## tetragonal Au<sub>2</sub>LaGeSi [I4mm]
r²SCAN results
number of electrons in occupied 4s states per Ge atom: 1.4
germanium 4s band centre (filled states only, Fermi level at zero): -9.01 eV
number of electrons in occupied 4p states per Ge atom: 3.0
germanium 4p band centre (filled states only, Fermi level at zero): -3.49 eV
number of electrons in occupied 3p states per Si atom: 3.0
silicon 3p band centre (filled states only, Fermi level at zero): -4.02 eV

## Na2CoMn2S6 [C2/m]
r²SCAN results
number of electrons in occupied 3d states per Co atom: 7.6
cobalt 3d band centre (filled states only, Fermi level at zero): -2.23 eV
number of electrons in occupied 3d states per Mn atom: 5.2
manganese 3d band centre (filled states only, Fermi level at zero): -3.89 eV
number of electrons in occupied 3p states per S atom: 4.8
sulfur 3p band centre (filled states only, Fermi level at zero): -3.65 eV

## YAgIn [Pnma]
r²SCAN results
number of electrons in occupied 5p states per In atom: 2.7
indium 5p band centre (filled states only, Fermi level at zero): -2.05 eV

## tetragonal GaAu<sub>5</sub>Mg [P4/mmm]
r²SCAN results
number of electrons in occupied 5d states per Au atom: 9.7
gold 5d band centre (filled states only, Fermi level at zero): -4.71 eV
number of electrons in occupied 4s states per Ga atom: 1.4
gallium 4s band centre (filled states only, Fermi level at zero): -7.06 eV
number of electrons in occupied 4p states per Ga atom: 2.6
gallium 4p band centre (filled states only, Fermi level at zero): -4.13 eV

## Sc4IrSb [P21/m]
r²SCAN results
number of electrons in occupied 5p states per Sb atom: 4.0
antimony 5p band centre (filled states only, Fermi level at zero): -3.52 eV

## Y6Sn2TeSe3 [C2/m]
r2SCAN+rVV10 results
number of electrons in occupied 5s states per Te atom: 1.6
tellurium 5s band centre (filled states only, Fermi level at zero): -12.67 eV
number of electrons in occupied 5p states per Te atom: 4.5
tellurium 5p band centre (filled states only, Fermi level at zero): -4.28 eV
number of electrons in occupied 4p states per Se atom: 4.6
selenium 4p band centre (filled states only, Fermi level at zero): -4.85 eV

## La3Pt2Sn3 [Cmcm]
r²SCAN results
number of electrons in occupied 5d states per La atom: 2.1
lanthanum 5d band centre (filled states only, Fermi level at zero): -2.22 eV
number of electrons in occupied 4f states per La atom: 0.2
lanthanum 4f band centre (filled states only, Fermi level at zero): -1.62 eV
number of electrons in occupied 5d states per Pt atom: 9.0
platinum 5d band centre (filled states only, Fermi level at zero): -3.21 eV

## Rb2Nb3Br9 [C2/m]
r2SCAN+rVV10 results
number of electrons in occupied 4p states per Rb atom: 6.0
Rb 4p-band center vs. VBM (occupied states): -10.82 eV
number of electrons in occupied 4d states per Nb atom: 4.0
Nb 4d-band center vs. VBM (occupied states): -2.74 eV
number of electrons in occupied 4p states per Br atom: 5.4
Br 4p-band center vs. VBM (occupied states): -3.45 eV